DFT results

crystal, space group, system, functional, remark, result
sulvanite Cu3NbSe4, P-43m, "As_Se center, 1 out of 16", PET-OMat-S (machine-learned potential), -, substitution energy E_sub 1.3 eV
InAlS3, R32, -, RPBE+D3, doubtful: it includes the strain energy of another functional's geometry, E_form -0.8 eV/atom